1. Rb2H2SeO2Cl4 (#36), F substituting for O (F_O) (3-fold site), 1 in 8: r²SCAN+D3(BJ)-ATM (remark: doubtful: it includes the strain energy of another functional's geometry) substitution energy -0.08 eV
2. hexagonal cadmium(II) selenide, Pd substituting for Cd (Pd_Cd), 1 in 18: PBEsol substitution energy 2.19 eV
3. BiPd4Se (#12), Ag substituting for Pd (Ag_Pd) (next to 1 Bi, 7 Pd and 3 Se), 1 in 16: MACE-MPA-0 (machine-learned potential) substitution energy 0.32 eV
4. Sn2Pt9Hf (#123), Cu substituting for Pt (Cu_Pt) (site 3 of 4), 1 in 36: BEEF-vdW (remark: doubtful: it includes the strain energy of another functional's geometry) substitution energy 0.31 eV